Crystal  Case  Method  Remark  Result
aqueous oxidation of the Si-Si bond of SiH2(OH)-SiH2BH3⁻ (a cluster model of boron-doped silicon) by HO2⁻  stepwise oxidation mechanism, 3 additional explicit waters, etchant concentration 1 mol/L  ωB97M-V/SMD//B3LYP-D4  this method missed its lab check; continuum solvation is poor at so high a charge  Gibbs energy barrier at 25 °C (largest rise from the reactants or any minimum reached first) 53.9 kJ/mol; log10 of the Eyring rate per bond in s⁻¹ (25 °C, 1 mol/L of etchant) 3.3; log10 of the second-order Eyring rate constant per bond in L mol⁻¹ s⁻¹ (25 °C, dilute limit) 3.3
reaction of H₃O⁺(aq) with the SnO₂ model cluster Sn(OH)₃-OSn(OH)₃ that hydrolyzes the Sn–O bond  hydrolysis reaction, 4 additional explicit waters, etchant concentration 1 mol/L  LC-ωPBE-D3(BJ)/SMD//B3LYP-D4  this method missed its lab check; the metal has fewer neighbors than in many solids, so may react far more easily than its film; the metal may hold too few waters; ωB97M-V's barriers on metals are below measured ones; forms with a further bridge, which can be much lower, were left out  Gibbs energy barrier at 25 °C (largest rise from the reactants or any minimum reached first) 45.0 kJ/mol; log10 of the Eyring rate per bond in s⁻¹ (25 °C, 1 mol/L of etchant) 4.9
Si–O bond-breaking reaction of water with SiF₃-OSi(OH)₃ (a cluster mimicking SiO₂) promoted by H₂PO₄⁻(aq)  3 extra explicit H2O, [etchant] = 1 M, associative pathway  PBE0-D3(BJ)/SMD//B3LYP-D4  this method missed its lab check; a lower path may exist  Gibbs energy barrier at 25 °C (largest rise from the reactants or any minimum reached first) 49.0 kJ/mol; log10 of the Eyring rate per bond in s⁻¹ (25 °C, 1 mol/L of etchant) 4.2
aqueous-phase scission of the silicon–oxygen bond in Si(OH)F₂-OSiH₃ (a molecular model for SiO₂) by the H₂PO₄⁻ ion  3 extra explicit H2O, [etchant] = 1 M, associative pathway  PBE0-D3(BJ)/SMD//B3LYP-D4  this method missed its lab check  Gibbs energy barrier at 25 °C (largest rise from the reactants or any minimum reached first) 32.9 kJ/mol; log10 of the Eyring rate per bond in s⁻¹ (25 °C, 1 mol/L of etchant) 7.0
water attack on the SiN_x model cluster Si(OH)₃-NHSi(OH)₃ in the aqueous phase with rupture of the Si–N bond  extra explicit H2O: 3, medium: pure water, path: associative, not the lowest found  ωB97M-V/SMD//B3LYP-D4  this method missed its lab check; ωB97M-V's Si-N barriers are far below those from measured etch rates  Gibbs energy barrier at 25 °C (largest rise from the reactants or any minimum reached first) 77.2 kJ/mol
the aqueous cleavage of the Si-O bond of Si(CH2SiH3)(OH)2-OSiH3 (a cluster model of a low-k film or a silane's monolayer) by HF2⁻  3 further explicit waters, etchant at 1 mol/L, associative path  r2SCAN-D4/SMD//B3LYP-D4  this method missed its lab check; a lower path may exist  Gibbs energy barrier at 25 °C (largest rise from the reactants or any minimum reached first) 61.2 kJ/mol; log10 of the Eyring rate per bond in s⁻¹ (25 °C, 1 mol/L of etchant) 2.1
the aqueous cleavage of the Si-O bond of Si(OH)3-OH by F⁻ with NH4⁺  3 further explicit waters, etchant at 1 mol/L, its parts already together, associative path  PBE0-D3(BJ)/SMD//B3LYP-D4  this method missed its lab check  Gibbs energy barrier at 25 °C (largest rise from the reactants or any minimum reached first) 56.9 kJ/mol; log10 of the Eyring rate per bond in s⁻¹ (25 °C, 1 mol/L of preassociated etchant) 2.8
NH₃-mediated Si–N bond cleavage in the Si(NHSiH₃)₂F-NHSiH₃ cluster model of SiN_x in water  3 extra explicit H2O, [etchant] = 1 M, associative pathway  PBE0-D3(BJ)/SMD//B3LYP-D4  this method missed its lab check; ωB97M-V's Si-N barriers are far below those from measured etch rates  Gibbs energy barrier at 25 °C (largest rise from the reactants or any minimum reached first) 83.9 kJ/mol; log10 of the Eyring rate per bond in s⁻¹ (25 °C, 1 mol/L of etchant) -1.9
breaking of the silicon-silicon bond in SiH₂(OH)-SiH₂SiH₃ (a molecular model of silicon) by the HF₂⁻ ion in water  3 extra explicit H2O, [etchant] = 1 M, associative pathway  ωB97M-V/C-PCM//B3LYP-D4  this method missed its lab check  Gibbs energy barrier at 25 °C (largest rise from the reactants or any minimum reached first) 53.4 kJ/mol; log10 of the Eyring rate per bond in s⁻¹ (25 °C, 1 mol/L of etchant) 3.4
the aqueous oxidation of the Si-Ge bond of Si(SiH3)2(OH)-GeH3 (a cluster model of SiGe) by peracetic acid  3 further explicit waters, etchant at 1 mol/L, multistep oxidation  r2SCAN-D4/SMD//B3LYP-D4  this method missed its lab check; ωB97M-V's barriers for Ge and SiGe are far above those from measured etch rates  Gibbs energy barrier at 25 °C (largest rise from the reactants or any minimum reached first) 67.0 kJ/mol; log10 of the Eyring rate per bond in s⁻¹ (25 °C, 1 mol/L of etchant) 1.1
aqueous hydrolysis of the Si-N bond of Si(OH)₃-NH₂ (Si3N4 cluster model) assisted by F⁻  3 extra explicit H2O, [etchant] = 1 M, associative pathway  ωB97M-V/SMD//B3LYP-D4  this method missed its lab check; a lower path may exist; ωB97M-V's Si-N barriers are far below those from measured etch rates  Gibbs energy barrier at 25 °C (largest rise from the reactants or any minimum reached first) 58.3 kJ/mol; log10 of the Eyring rate per bond in s⁻¹ (25 °C, 1 mol/L of etchant) 2.6; log10 of the second-order Eyring rate constant per bond in L mol⁻¹ s⁻¹ (25 °C, dilute limit) 2.6
the aqueous cleavage of the Si-O bond of Si(OH)-O at a bridgehead of the cage Si(OSiH2O)3SiH (a cluster model of SiO2) by HF with H3O⁺  3 further explicit waters, etchant at 1 mol/L, its parts already together, associative path  PBE0-D3(BJ)/SMD//B3LYP-D4  this method missed its lab check  Gibbs energy barrier at 25 °C (largest rise from the reactants or any minimum reached first) 74.3 kJ/mol; log10 of the Eyring rate per bond in s⁻¹ (25 °C, 1 mol/L of preassociated etchant) -0.2
reaction of liquid water with Ge(SiH₃)F₂-H (a cluster model of SiGe) that breaks the Ge-H bond  associative pathway in pure water, 3 extra explicit H2O  ωB97M-V/C-PCM//B3LYP-D4  this method missed its lab check; ωB97M-V's barriers for Ge and SiGe are far above those from measured etch rates  Gibbs energy barrier at 25 °C (largest rise from the reactants or any minimum reached first) 118.7 kJ/mol; log10 of the Eyring rate per bond in s⁻¹ (25 °C, in pure water) -8.0
aqueous cleavage of the Si-O bond of Si((CH2)3NH2)(OH)2-OSiH3 (a cluster model of a low-k film or a silane's monolayer) by OH⁻  3 extra explicit H2O, [etchant] = 1 M, associative pathway  LC-ωPBE-D3(BJ)/SMD//B3LYP-D4  this method missed its lab check  Gibbs energy barrier at 25 °C (largest rise from the reactants or any minimum reached first) 67.1 kJ/mol; log10 of the Eyring rate per bond in s⁻¹ (25 °C, 1 mol/L of etchant) 1.0
reaction in water of the OH⁻ anion with the silicon nitride model compound Si(OH)₃-NHSi(OH)₃ to break the Si–N bond  3 extra explicit H2O, [etchant] = 1 M, associative pathway  PBE0-D3(BJ)/SMD//B3LYP-D4  this method missed its lab check; ωB97M-V's Si-N barriers are far below those from measured etch rates  Gibbs energy barrier at 25 °C (largest rise from the reactants or any minimum reached first) 51.6 kJ/mol; log10 of the Eyring rate per bond in s⁻¹ (25 °C, 1 mol/L of etchant) 3.8
aqueous cleavage of the Ga-O bond of [Ga(OH)3-OSi(OH)3]⁻ (a cluster model of a silicate of Ga) by HF with H3O⁺  3 additional explicit water molecules, 1 M preassociated etchant, incoming ligand binds to the metal first  LC-ωPBE-D3(BJ)/SMD//B3LYP-D4  this method missed its lab check; the metal has fewer neighbors than in many solids, so may react far more easily than its film; the metal may hold too few waters; ωB97M-V's barriers on metals are below measured ones; forms with a further bridge, which can be much lower, were left out  Gibbs energy barrier at 25 °C (largest rise from the reactants or any minimum reached first) 27.3 kJ/mol; log10 of the Eyring rate per bond in s⁻¹ (25 °C, 1 mol/L of preassociated etchant) 8.0
the aqueous cleavage of the Ge-O bond of Ge(OH)2F-OGe(OH)3 (a cluster model of GeO2) by HF2⁻  3 further explicit waters, etchant at 1 mol/L, an alternative to the lowest path found, associative path  PBE0-D3(BJ)/SMD//B3LYP-D4  this method missed its lab check  Gibbs energy barrier at 25 °C (largest rise from the reactants or any minimum reached first) 45.4 kJ/mol
Ge-Si scission by HF with HOAc (aqueous, SiGe modeled as the cluster GeH₂(SiH₃)-SiH₃)  1 M pre-complexed etchant, +3 explicit H2O, direct reaction, no adduct formed  ωB97M-V/SMD//B3LYP-D4  this method missed its lab check; ωB97M-V's barriers for Ge and SiGe are far above those from measured etch rates  Gibbs energy barrier at 25 °C (largest rise from the reactants or any minimum reached first) 167.1 kJ/mol; log10 of the Eyring rate per bond in s⁻¹ (25 °C, 1 mol/L of preassociated etchant) -16.5
reaction Si(SiH₃)(OH)F-SiH₃ + H2O (Si-Si cleavage, aqueous, Si cluster model)  associative pathway in pure water, 3 extra explicit H2O  ωB97M-V/SMD//B3LYP-D4  this method missed its lab check  Gibbs energy barrier at 25 °C (largest rise from the reactants or any minimum reached first) 80.4 kJ/mol; log10 of the Eyring rate per bond in s⁻¹ (25 °C, in pure water) -1.3
splitting of Si(CH₃)₂F–OSiH₃ (a cluster mimicking low-k organosilica) at the Si–O bond by HF and H₃O⁺ acting together in water  1 M pre-complexed etchant, +3 explicit H2O, direct reaction, no adduct formed  r2SCAN-D4/SMD//B3LYP-D4  this method missed its lab check; a lower path may exist  Gibbs energy barrier at 25 °C (largest rise from the reactants or any minimum reached first) 87.3 kJ/mol; log10 of the Eyring rate per bond in s⁻¹ (25 °C, 1 mol/L of preassociated etchant) -2.5
silicon oxidation by aqueous HOCl in the cluster approximation (Si-Si bond of Si(SiH₃)₂(OH)-SiH₃)  extra explicit H2O: 3, etchant: 1 mol/L, mechanism: one-step oxidation  PBE0-D3(BJ)/SMD//B3LYP-D4  this method missed its lab check  Gibbs energy barrier at 25 °C (largest rise from the reactants or any minimum reached first) 66.7 kJ/mol; log10 of the Eyring rate per bond in s⁻¹ (25 °C, 1 mol/L of etchant) 1.1
hydrolysis of the Si–Ge bond in the SiGe cluster model Si(GeH₃)F₂-GeH₃ by H2O in aqueous solution  associative pathway in pure water, 3 extra explicit H2O  LC-ωPBE-D3(BJ)/SMD//B3LYP-D4  this method missed its lab check; ωB97M-V's barriers for Ge and SiGe are far above those from measured etch rates  Gibbs energy barrier at 25 °C (largest rise from the reactants or any minimum reached first) 77.5 kJ/mol; log10 of the Eyring rate per bond in s⁻¹ (25 °C, in pure water) -0.8
breaking of the Si-O bond in a cluster model of SiO₂, SiF₃-OSi(OSiH₃)₃, by HF with H₃O⁺ participation in the aqueous phase  extra explicit H2O: 3, etchant: 1 mol/L, preassociated, mechanism: associative  LC-ωPBE-D3(BJ)/SMD//B3LYP-D4  this method missed its lab check  Gibbs energy barrier at 25 °C (largest rise from the reactants or any minimum reached first) 52.1 kJ/mol; log10 of the Eyring rate per bond in s⁻¹ (25 °C, 1 mol/L of preassociated etchant) 3.7
Si(NHSiH₃)₂(NH₂)-NH₂ + H₃O⁺ acid hydrolysis reaction in water (Si–N cleavage, silicon nitride cluster model)  3 extra explicit H2O, [etchant] = 1 M, associative pathway  LC-ωPBE-D3(BJ)/SMD//B3LYP-D4  this method missed its lab check; the vibrations don't confirm a saddle; ωB97M-V's Si-N barriers are far below those from measured etch rates  Gibbs energy barrier at 25 °C (largest rise from the reactants or any minimum reached first) 25.3 kJ/mol; log10 of the Eyring rate per bond in s⁻¹ (25 °C, 1 mol/L of etchant) 8.4